When ZrWN2 in P-6m2 is calculated with HSE06 (remark: doubtful: it includes the strain energy of another functional's geometry), the ΔHf is -0.74 eV/atom. We ran PBEsol on Sr2LuBiO6 in Fm-3m and found that its ΔHf is -2.43 eV/atom. We ran vdW-DF-cx on Sc4PTe4 in C2/m (remark: doubtful: it includes the strain energy of another functional's geometry) and found that its ΔHf is -1.38 eV/atom. We ran HSE06 on Au2CuAl3 in P-3m1 and found that its ΔHf is -0.24 eV/atom.